At the r²SCAN level, trigonal Ta<sub>3</sub>TiC<sub>2</sub>Pb<sub>2</sub> [No. 156] shows a stiffness matrix element C33 of 239.7 GPa, a stiffness matrix element C44 of 75.60 GPa, a Voigt-Reuss-Hill Poisson ratio ν<sub>VRH</sub> of 0.290, a longitudinal sound velocity v<sub>l</sub> (polycrystalline) of 4.332 km/s, a transverse wave speed c<sub>T</sub> in a polycrystalline solid of 2.354 km/s and a θ<sub>D</sub>^el of 309.3 K.
According to GGA-PBEsol, rhombohedral Mg<sub>2</sub>YTaO<sub>6</sub> [No. 146] has a stiffness matrix element C33 of 221.8 GPa, a stiffness matrix element C44 of 78.29 GPa, a Voigt-Reuss-Hill Poisson ratio ν<sub>VRH</sub> of 0.276, a longitudinal sound velocity v<sub>l</sub> (polycrystalline) of 6.475 km/s, a transverse wave speed c<sub>T</sub> in a polycrystalline solid of 3.603 km/s and a θ<sub>D</sub>^el of 528.2 K.